Crystal & Symmetry & Case & Method & Remark & Result \\
\hline
LiAg2La3O6 & C2/m, No. 12 & - & DFT (r2SCAN) & - & mean La-site bond distance (CN = 6) 2.443 angstrom \\
ScAgSeTe & R-3m & - & DFT-PBEsol & without LO-TO splitting & highest Γ-point phonon frequency 223 1/cm \\
Hg2GeSiAs4 & I-4, No. 82 & +1% [001] uniaxial strain & SOGGA & - & frequency of the lowest Γ-point optical mode (negative values denote imaginary frequencies) 23.07 1/cm \\
Cs4ZnP2 & R-3m, No. 166 & biaxially strained by -1.6% in the (0001) plane & DFT (r2SCAN) & - & E_strained − E_unstrained 2.347 meV atom⁻¹; average in-plane normal stress (+ tensile, − compressive) -0.560 GPa \\